DFT results

compound & space group & system & functional & remark & isotropic ²⁹Si hyperfine coupling a [MHz] & axial ²⁹Si hyperfine coupling b (A∥ = a + 2b) [MHz] \\
\hline
4H-SiC & P6$_{3}$mc, no. 186 & carbon-carbon pair (C$_{\mathrm{Si}}$–C$_{\mathrm{Si}}$), 4H polytype, charge +1, spin 1/2, on the quasi-cubic site of Si and the quasi-cubic site of Si, about C1 symmetry, nucleus: Si with 4 C at 1.88 to 1.92 Å, 4.29 Å from the atom with the most spin & r²SCAN on HSE06 geometries & the isotropic part lacks core polarization & -21.0 & -2.83 \\
Si & - & nitrogen-selenium pair (N$_{\mathrm{Si}}$–Se$_{\mathrm{Si}}$), charge 0, spin 1/2, about C3v symmetry, nucleus: Si with 4 Si at 2.35 to 2.41 Å, 5.91 Å from the atom with the most spin, mean of 6 alike & HSE06 & the cell is far too small for this state; sensitive to the k-mesh; the isotropic part lacks core polarization & -14.5 & -0.50 \\